DFT results

With r²SCAN+rVV10, we obtain for the etch step (*Si)3Si• + Br2(g) → (*Si)3SiBr + Br(g) (the dangling bond taking Br from Br2) on slab of Si(111) whose top-layer atoms are each capped with one H (1.15 nm² surface cell) (remark: its k-points omit Γ, so the gap may be too wide) a vacuum-aligned HOMO level of the starting slab of -5.06 eV, a position of the slab's lowest empty level prior to reaction, with the vacuum level set to zero of -3.96 eV, a vacuum-aligned highest occupied level of the product slab, free of gaseous products of -5.25 eV and a lowest unoccupied orbital energy ε$_{LUMO}$ of the slab relative to E$_{vac}$ (post-step, any volatile product removed) of -3.82 eV.
With r²SCAN+rVV10, we obtain for the etch step (*O)3Si(OH) + H2O(g) → (*O)2Si(OH)2 + *OH (H2O breaking the Si-O back bond) on amorphous SiO2 with 1.4 free OH per nm² (at the Si that starts bonded to O at 1.62, O at 1.64, O at 1.64 and O at 1.66 Å, whose 1.66 Å bond breaks, 1.45 nm² cell) (remark: one patch of a glass that a learned potential made; one site of one small amorphous model; the surface is metastable, as it has a lower form) a vacuum-aligned HOMO level of the starting slab of -8.00 eV and a position of the slab's lowest empty level prior to reaction, with the vacuum level set to zero of -2.21 eV.